Compound	Symmetry	Case	measured	Functional	Remark	Result
hexagonal tungsten disilicide	-	-	-	GGA-PBEsol	-	lowest q = 0 optical phonon frequency ν_opt (minus sign if imaginary) 154.3 1/cm
TiAl₂ intermetallic	Cmmm	under uniaxial strain of +2.25% in the [001] direction	-	PET-OMat-S (machine-learned potential)	-	lowest q = 0 optical phonon frequency ν_opt (minus sign if imaginary) 193.9 1/cm
Cu₂WS₄ (copper tungsten sulfide)	-	2D sheet, ε_biax = +4% in plane	-	GGA-PBEsol	-	lowest q = 0 optical phonon frequency ν_opt (minus sign if imaginary) 94.18 1/cm
VZn₃ intermetallic	Pm3̄m	(001) in-plane biaxial strain of -1.5%	-	GGA-PBE	-	lowest q = 0 optical phonon frequency ν_opt (minus sign if imaginary) 149.8 1/cm
YTaAg₃Ga₃ intermetallic	P4̄m2	-	-	PET-OMAD-S (machine-learned potential)	-	lowest q = 0 optical phonon frequency ν_opt (minus sign if imaginary) 57.55 1/cm
InGa3As2Sb2	P3m1	-	-	GGA-PBE	-	lowest q = 0 optical phonon frequency ν_opt (minus sign if imaginary) 30.71 1/cm
PtCuAl₃ intermetallic	P3m1	-	-	r²SCAN	-	lowest q = 0 optical phonon frequency ν_opt (minus sign if imaginary) 117.9 1/cm
cubic STO	-	+2.25% [110]/[001] shear strain	-	rigid-ion Morse (force field)	-	lowest q = 0 optical phonon frequency ν_opt (minus sign if imaginary) 161.1 1/cm
PtPd₂NiSi₄ (platinum palladium nickel silicide)	Pm	-	-	PET-OMat-S (machine-learned potential)	-	lowest q = 0 optical phonon frequency ν_opt (minus sign if imaginary) 73.79 1/cm
CaFCl	P4/nmm	in the unit cell of SrFCl	unstrained CaFCl (rorisite, P4/nmm): refractive index 1.668 (at 589 nm, in the basal plane)	r²SCAN+D3(BJ)	-	lowest q = 0 optical phonon frequency ν_opt (minus sign if imaginary) 75.99 1/cm; average high-frequency dielectric constant 2.746; direction-averaged n(0) 1.657; birefringence (n_e − n_o) -0.026
MoSSe	P-6m2	-	-	SevenNet-l3i5+D3(BJ) (machine-learned potential)	-	lowest q = 0 optical phonon frequency ν_opt (minus sign if imaginary) 16.88 1/cm
TiSiO₄ (titanium orthosilicate)	Cmmm	(001) in-plane biaxial strain of +1.5%	-	GGA-PBEsol	doubtful	lowest q = 0 optical phonon frequency ν_opt (minus sign if imaginary) -34.48 1/cm; average high-frequency dielectric constant 5.801